First-principles data

Within r2SCAN, Mn2RhS4 (No. 74) is found to have a volume of 18.3 Å^3/atom.

Within r2SCAN, Cr2S3 (P-1) is found to have a m*_DOS (electrons) of 3.4 mₑ, an effective density of states in the conduction band at 300 K of 1.6e+20 per cm³, a separation between the lowest conduction band and the next one of the same spin of 0.25 eV, a hole mass of 1.7 mₑ, a hole density-of-states effective mass of 3.9 mₑ and an effective density of states in the valence band at 300 K of 1.9e+20 per cm³.